Calculated properties

Crystal, Space group, System, Method, Remark, Result
TiSi2, Cmcm, "aluminum diffusion by exchange with a vacancy, replacing silicon, paired with a silicon vacancy, with a < c < b", RPBE on r2SCAN geometries, not checked against measurements, binding energy of the solute–vacancy pair (positive values mean binding) -0.06 eV
"cleavage of fluorine from surface-bound CH3F, with CH3 and F both staying adsorbed, on NiAl(100) terminated by aluminum", -, -, harmonic transition-state theory on RPBE//rev-vdW-DF2, a structure isn't fully relaxed; the program warned about an electronic state, log₁₀ of the forward rate constant k_f (s⁻¹) at 200 °C 11.2; log₁₀ of the forward rate constant k_f (s⁻¹) at 300 °C 11.6; log₁₀ of the forward rate constant k_f (s⁻¹) at 400 °C 11.8; base-10 logarithm of the per-site reverse rate constant in s⁻¹ at 300 °C and unit coverages -16.0; log10 of the probability of reaction per surface impingement from the gas at 300 °C -3.6
theta-Al2O3, -, "complex formed by a hafnium dopant on an aluminum site and an oxygen monovacancy, charge 0, spin 1/2, on the Al site with 6 O at a mean 1.93 Å and the O site with 3 Al at a mean 1.79 Å, about Cs symmetry, nucleus: Al with 3 O at 1.78 to 1.83 Å, 2.86 Å from the atom with the most spin, mean of 2 alike", HSE06, -, ²⁷Al C_Q 5.85 MHz; asymmetry parameter of the electric-field-gradient (EFG) tensor 0.84; Voronoi spin population of the atom 0.133 electrons; site-projected net spin of s character (PAW sphere) 0.022 electrons; local p-channel spin population (PAW-sphere projection) 0.026 electrons; d-orbital spin population in the atom's PAW sphere 0.006 electrons
amine-functionalized monoclinic HfO2(001) bearing 3.8 bridging NH2 and 3.8 bridging OH groups per square nanometer, -, "O atom (bonded to 2 H, and to Hf of the surface; donating an H bond to O) of intact adsorbed H2O, areal coverage of 0.95 per square nanometer", r2SCAN+rVV10, "the surface is metastable, as it has a lower form; at best metastable, as a reacted form is lower", "smallest bond length d(O–H) 0.96 angstrom; maximum O–H bond length 0.99 angstrom; adsorbate–surface O–Hf bond length 2.41 angstrom; H···acceptor distance of the hydrogen bond donated to O 1.83 angstrom; height along the surface normal, measured from the adsorbate-free slab's topmost heavy atom 0.8 angstrom"
SiH2Cl2* on Si-terminated TaSi2(10-12) precovered with 11.8 Si*/nm², -, A = 1.53 nm², optB88-vdW//rev-vdW-DF2, the same calculation in rev-vdW-DF2 missed its lab check on clean surfaces; an adsorbed state may be short-lived; it binds differently on the clean surface, change in adsorption energy relative to the clean surface (positive = weaker binding) 0.16 eV
intermediate on the aqueous HO2⁻ oxidation pathway for the Si-Si bond of the Si(OH)3-Si(SiH3)3 silicon cluster, -, "3 further explicit waters, etchant at 1 mol/L, multistep oxidation; at this point: adduct", ωB97M-V/SMD//B3LYP-D4, -, Si(central)–Si(leaving) Wiberg index 0.75; charge of the central Si in Knizia's intrinsic atomic orbital scheme 1.58 e; leaving Si atom charge (IAO) -0.27 e
the reaction Rh(acac)(CO)2* → Rh(CH3C(O)CHC(CH2)O)(CO)2* + H* on Rh(211) precovered with 5.6 Al per nm², -, "1.78 nm² cell, acac: acetylacetonate", rev-vdW-DF2, this method missed its lab check on clean surfaces' barriers, TS energy vs. gas-phase reactant -4.31 eV
β-Si3N4(0001) with 6.0 NH2 and 6.0 NH per nm², -, "band of the rock of CH3 bonded to C (mixed with the rock of CH3 bonded to N; the higher in wavenumber of 2 such; 2 modes per cell) at the reacting site before the step N-Hf(NH2)(NEtMe)2* + NH3 → N-Hf(NH2)2(NEtMe)* + HNEtMe (earlier: Hf(NEtMe)4 binds at N-H and loses NEtMe as HNEtMe, then NH3 replaces the grafted group's NEtMe with NH2, releasing HNEtMe), 1.5 nm² cell", r2SCAN+rVV10, not checked against measurements, infrared intensity per cell for polarization perpendicular to the surface 0.7 km/mol
H2 adsorbed on Al-terminated Al3Ta(110) precovered with 8.6 Cl per nm², -, A = 1.4 nm², rev-vdW-DF2, the surface itself rearranges; the layer has a lower arrangement that the search missed; may include a further rebuilding of the surface, H-H bond length of the adsorbed species 0.75 angstrom
AlN, -, "complex formed by a magnesium dopant on an aluminum site and a nitrogen monovacancy, charge -1, spin 1/2, about Cs symmetry, nucleus: N with 4 Al at 1.88 to 1.90 Å, 1.9 Å from the atom with the most spin, mean of 2 alike", r2SCAN on HSE06 geometries, in a test radical the isotropic part was over 25% off the all-electron value, ¹⁴N isotropic hyperfine coupling constant 12.9 MHz; nitrogen-14 anisotropic hyperfine parameter (A∥ − a)/2 1.12 MHz
α-AlF3(11-20), -, "reaction Al* + 3 F* + 3 HBr(g) → Al vacancy + AlBr3(g) + 3 HF(g) at a top Al atom (originally bonded to 5 F), 1.39 nm² cell", HSE06-D3(BJ)//r2SCAN+rVV10, r2SCAN+rVV10 missed its lab check on which materials etch, ΔE_overall per atom removed 4.30 eV
a-InZnO (In:Zn = 1:5), -, "Zn atom (neighbours O at 1.89, 1.90 and 1.91 Å; nearest metal Zn at 2.85 Å; 3.72 Å from the defect) at an O vacancy (charge +2; the missing O was bonded to 1 In and 3 Zn; nearest metals Zn at 1.7 Å, Zn at 1.9 Å, Zn at 2.5 Å, In at 2.7 Å and Zn at 3.3 Å)", HSE06 on r2SCAN geometries, such values missed their lab check; a learned potential made the glass; includes a lasting rearrangement of the glass, ⁶⁷Zn quadrupole coupling C_Q (eQV_zz/h) 52.2 MHz; EFG tensor asymmetry 0.13
a-InZnO (In:Zn = 2:1), -, "In atom (bonded to 5 O and 1 H; to 5 O without the defect; 2.06 Å from the defect) at interstitial H (charge -1; as H on metal; nearest metals In at 2.0 Å, In at 2.1 Å, In at 2.8 Å, In at 3.0 Å and Zn at 3.0 Å)", LAK on r2SCAN geometries, "such values missed their lab check, which had only other elements; a learned potential made the glass; usually not the lowest form at this charge; includes a lasting rearrangement of the glass", C_Q(¹¹⁵In) 144 MHz
cubic In2O3, -, "cobalt dopant on an indium site, charge -1, spin 3/2, on the In site with 6 O at a mean 2.19 Å, about C2 symmetry, nucleus: O with 3 In at 2.11 to 2.19 Å and 1 Co at 2.21 Å, 2.21 Å from the atom with the most spin, mean of 2 alike", DD-PBE0 on HSE06 geometries, -, isotropic hyperfine interaction with the oxygen-17 nucleus -10.8 MHz; anisotropic part b of the ¹⁷O hyperfine interaction (A∥ = a_iso + 2b) -2.16 MHz; electric quadrupole interaction constant eQV_zz/h of O-17 -1.58 MHz; Voronoi spin population of the atom 0.034 electrons
h-BN, P63/mmc, "C on B's site next to a vacancy of N, at the measured lattice, charge +1, spin 1/2, about C2v symmetry, nucleus: C with 2 N at 1.32 Å, part of the defect and with the most spin", DD-PBE0 on HSE06 geometries, -, ¹³C Fermi contact term a 606 MHz; ¹³C anisotropic hyperfine parameter b (A∥ = a + 2b) 54.6 MHz; Voronoi spin population of the atom 0.585 electrons
AsH3 adsorbed on bare Ta(110), -, "coverage 0.81 per nm², reacted: split into As (on Ta) and 3 × H (on Ta), 3 As-H bonds opened", vdW-DF2, -, shortest As_ads–Ta_surf bond distance 2.61 angstrom
(111) face of bare platinum, -, "ordered monolayer of the thiol C6H5F9S (R-SH → RS* + ½ H2, R = 1H,1H,2H,2H-perfluorohexyl), surface density 3.75 molecules per nm², 1 in each cell", rev-vdW-DF2, this kind of calculation missed its lab check; such changes were mostly too negative, work function difference (coated minus uncoated) -0.38 eV
amorphous In-Ga-Zn oxide (In:Ga:Zn = 1:4:1), -, "H atom (of a hydroxyl; nearest O at 1.002 and 1.77 Å; its O has Ga at 1.97 Å (which has 4 O), Ga at 2.04 Å (4 O), Zn at 2.09 Å (4 O)) at interstitial H (charge -1; as a hydroxyl; nearest metals Ga at 2.3 Å, Zn at 2.6 Å, Ga at 2.6 Å, In at 2.8 Å and Zn at 2.9 Å)", LAK on r2SCAN geometries, "such values missed their lab check, which had only other elements; a learned potential made the glass; metals trap two of the electrons, and in HSE06 such forms are almost never as stable as charge +1; includes a lasting rearrangement of the glass", ²H C_Q 0.194 MHz; EFG tensor asymmetry 0.06
alpha-quartz SiO2, P3_221, "complex formed by a gallium dopant on a silicon site and potassium in an interstitial position, charge +1, spin 1/2, about C1 symmetry, nucleus: Si with 4 O at 1.60 to 1.62 Å, 3.53 Å from the atom with the most spin", HSE06, "HSE06, which gave the structure, may spread the hole too far; the isotropic part lacks core polarization", isotropic HFCC of ²⁹Si 8.07 MHz; axial spin-dipolar term b of the ²⁹Si A-tensor (A∥ = a_iso + 2b) -0.43 MHz
"near-interface V_O, amorphous SiO2 on 1L MoS2", -, "a-SiO2 side, 3.2 Å from interface 2, site with 2 Si nearest neighbors", HSE06+D3(BJ), one site in one model; one charge is only metastable; not converged with the cell's size; this method missed its lab check, "E_t − E_V (+2/+1, ML MoS2) -0.15 eV; E_C − ε(+2/+1) for monolayer MoS2 2.27 eV; Fermi level above the amorphous SiO2 VBM at which charge states +2 and +1 have equal formation energy 2.61 eV; (+2/+1) charge transition level below the CBM of amorphous SiO2 4.86 eV; E_t − E_V (+2/0, ML MoS2) -0.58 eV; E_C − ε(+2/0) for monolayer MoS2 2.70 eV"
"thermal ALD of IrSi on Si-terminated IrSi(011) (axes b < a < c) from IrCp(CO)2, then SiCl4, then H2", -, "doses: 10 Pa for 2 s then 100 Pa for 10 s then 100 Pa for 10 s, with 5 s purges", a mean-field microkinetic model on rev-vdW-DF2 (worse than guessing on published processes), "this model missed its lab check; growth from the precursor alone may be false; the precursor already loosens a ligand as it lands; the model has no sink for the precursor's carbon, so any that stays limits growth; no growth of IrSi; that may be false, as this functional puts deposition too far uphill", net areal density of Ir atoms added per cycle at 200 °C 0.00 atoms/nm²; net areal density of Si atoms added per cycle at 200 °C 0.00 atoms/nm²
Si2Cl6* dissociation to 2 SiCl3* on Mo3Si(110) (Si-terminated) with a preadsorbed CO coverage of 3.0 nm⁻², -, A = 1.35 nm², harmonic transition-state theory on optB88-vdW//rev-vdW-DF2, "the same calculation in rev-vdW-DF2 missed its lab check on clean surfaces' barriers; DFT didn't follow the whole path; may be too fast, as any rise to the separated fragments isn't counted", log₁₀ of the forward rate constant k_f (s⁻¹) at 200 °C 6.3; log₁₀ of the forward rate constant k_f (s⁻¹) at 300 °C 7.3; log₁₀ of the forward rate constant k_f (s⁻¹) at 400 °C 8.1
a-InGaO (In:Ga = 1:5), -, "O atom (neighbours Ga at 1.85 Å (which has 5 O), Ga at 1.86 Å (3 O), Ga at 1.88 Å (5 O); 2.91 Å from the defect) at interstitial H (charge -1; as H on metal; nearest metals Ga at 1.5 Å, Ga at 2.2 Å, Ga at 2.6 Å, Ga at 3.2 Å and Ga at 3.3 Å)", r2SCAN ΔSCF, "not checked against measurements; a learned potential made the glass; usually not the lowest form at this charge; without the cell's charged background, about 0.2 eV higher per unit of positive charge", O 1s core-level shift (CLS) from the mean O binding energy in the pristine film 0.08 eV
GaAs, -, "complex formed by a nitrogen dopant on an arsenic site and a selenium dopant on an arsenic site, charge +1, Cs symmetry, local vibrational mode: the 3rd highest of 3", r2SCAN, -, kinetic energy distribution (KED) fraction for the N atom in the defect 0.94; angle between ⟨111⟩ and the displacement of the defect N atom 5 °
hydroxylated (010) face of beta-Ga2O3 bearing 5.8 terminal and 5.8 bridging OH groups per square nanometer, -, "C atom (in C2H3O2; bonded to 2 O and C) of the adsorbed product of the step OH* + AcOH → OAc* + H2O, areal coverage of 0.73 per square nanometer", r2SCAN on r2SCAN+rVV10 geometries, "the product may have lower forms; less sure, as electrons probably drifted into a level that the hole pulls down", "Bader charge on C in the core-hole state, including the charge of the hole 0.41 e; Bader electron gain ΔN of the adsorbate in response to core ionization (overestimates the transferred charge) 0.21"
titanium substituting for aluminum at the 180-degree domain wall on (10-10) in wurtzite AlN, -, "inversion boundary IDB* with zigzag structure, defect with q = +1, periodic wall area 185 Å² per defect, wall moved without bending", HSE06 on r2SCAN+rVV10 geometries, not checked against measurements, "domain-wall motion barrier without the defect, for the same wall area 5.947 eV"
amorphous In-Ga-Zn-O (In:Ga:Zn = 1:1:4), -, "O atom (neighbours Zn at 1.95 Å (which has 4 O), In at 2.12 Å (4 O), In at 2.15 Å (4 O), Zn at 2.26 Å (4 O); 2.56 Å from the defect) at an O vacancy (charge 0; the missing O was bonded to 1 In, 1 Ga and 2 Zn; nearest metals Ga at 1.6 Å, Zn at 1.7 Å, In at 2.1 Å, Zn at 2.6 Å and Ga at 3.3 Å)", r2SCAN, not checked against measurements; a learned potential made the glass; with the core hole its sign may differ, "ΔE_B(O 1s, initial state) with respect to the pristine-film O average 1.08 eV; initial-state contribution to the O 1s binding energy shift, referenced to the same atom with no defect present 0.29 eV"
gas-phase formation of W(CH3)5Cl and SiH2ClCH3 from W(CH3)6 and SiH2Cl2 via ligand exchange, -, -, ωB97X-D3(BJ), -, r(W–C) of the reacting bond in the first reactant 2.13 angstrom; Mayer bond order in reactant 1 of the W–C bond involved in the reaction 1.09; W Hirshfeld charge (first reactant) 0.64 e; reacting Si-Cl bond distance in reactant 2 2.04 angstrom; Mayer bond order of the reacting Si-Cl bond in the second reactant 1.18; charge on the silicon centre in the second reactant by Hirshfeld partitioning 0.35 e
ZnO, -, "selenium dopant on an oxygen site, total spin moment of 0 μB in the +2 charge state and 1 μB in the +1 charge state", HSE06, from an extrapolated curve; such values missed their lab check, "lattice relaxation energy in charge state +2, starting from the relaxed structure of charge state +1 1.27 eV; lattice relaxation energy in charge state +1, starting from the relaxed structure of charge state +2 2.40 eV"
HfZrO4, Pc, "complex formed by an aluminum dopant on a zirconium site and a titanium dopant on a hafnium site, polar orthorhombic phase, Hf and Zr in alternate (001) planes, charge -2, spin 1/2, about C1 symmetry, nucleus: Zr with 7 O at 2.05 to 2.23 Å, 3.4 Å from the atom with the most spin", PBEsol on HSE06 geometries, hardly checked against measurements for such a metal; the isotropic part lacks core polarization, "b(⁹¹Zr) (axial hf coupling, A∥ = a + 2b) 0.03 MHz"
rock salt ZnO with Si on 4.17% of the cation sites and compensating vacancies on 4.17% of the cation sites, -, "stress-free, one quasi-random Zn44Si2O48 cell", PBEsol, the same calculation in r2SCAN+rVV10 missed its lab check, relative energy with respect to the wurtzite phase 170.6 meV per formula unit
N2O(ads) → N2(ads) + O(ads) on Mo(110) at a CH2CHCHCH2 precoverage of 1.8 nm⁻², -, A = 1.12 nm², harmonic transition-state theory on rev-vdW-DF2, "this method missed its lab check on clean surfaces' barriers; the layer rearranges into a higher form than its reference, and a lower one may exist; an adsorbed state may be short-lived; it may split as it lands; the layer has a lower arrangement that the search missed; no saddle, as the path falls straight to the products", log₁₀ of the forward rate constant k_f (s⁻¹) at 200 °C 13.0; log₁₀ of the forward rate constant k_f (s⁻¹) at 300 °C 13.1; log₁₀ of the forward rate constant k_f (s⁻¹) at 400 °C 13.1